At the PBEsol (partly with r2SCAN force constants) + T-matrix and Boltzmann transport level, a Cd-on-Si substitution (CdSi) in 4H-SiC (4H polytype, Si(h) site, q = -2, no phonon-carrier scattering, defect concentration 1×10²⁰ cm⁻³, directionally averaged) (remark: the same calculation in r2SCAN missed its lab check on dopants that give free carriers; from a small supercell, whose images affect the defect strongly) shows a lattice thermal conductivity κL at 300 K in the mass-only approximation for defect scattering of 165 W/(m K).